Calculations on P-doped Σ3 (111)[1-10] symmetric tilt grain boundary of fcc Ir (one segregated atom for every 0.77 nm² of boundary) with RPBE (remark: only its sign in r2SCAN was checked against measurements) yield a Rice-Wang embrittlement energy per solute atom, signed negative for embrittlers and positive for cohesion enhancers, solute not redistributed after cleavage of -1.51 eV.